DFT results

r²SCAN+rVV10 run on SnS-type SnSiSeTe monolayer with an upper Si–Te sublayer and a lower Sn–Se sublayer, uniform polarization reversal at fixed lattice, s is the path length over all atoms (remark: not checked against measurements; the gap closes away from the polar form, so it's sensitive to the k-mesh) finished: energy at s = 0.7 Å relative to the initial state = 100.1 meV per 4-atom cell, energy at s = 0.87 Å relative to the initial state = 33.8 meV per 4-atom cell, energy at s = 1.03 Å relative to the initial state = 0.0 meV per 4-atom cell